Calculated properties

a-InGaZnO4 (cooling rate 3 K/ps), O atom (neighbours Ga at 1.92 Å (which has 5 O), Zn at 1.97 Å (3 O), In at 2.30 Å (5 O), In at 2.37 Å (6 O); 3.67 Å from the defect) at an O vacancy (charge +2; the missing O was bonded to 1 In, 1 Ga and 1 Zn; nearest metals Zn at 2.3 Å, Zn at 2.8 Å, Ga at 3.0 Å, Ga at 3.0 Å and In at 3.2 Å) | HSE06 ΔSCF on r2SCAN geometries (remark: not checked against measurements; a learned potential made the glass; without the cell's charged background, about 0.2 eV higher per unit of positive charge) | core-electron binding energy shift ΔCEBE of O 1s from the O mean in the defect-free film: 0.55 eV